crystal  symmetry  case  method  computed band gap [eV]
rhombohedral FeRh4Si2  R-3m, No. 166  (10-11) facet, 3.5 Å film  vdW-DF-C09  0.00
Mg2Ga2Te2Se3  C2/m  -  HSE06+D3(BJ)  0.00
Ta5S8  C2/m  sheet, 2 layers  r²SCAN+D3(BJ)  0.00
hexagonal Ca2Mg6Y  P6/mmm, No. 191  (10-10) facet, 7.9 Å film  LDA  0.00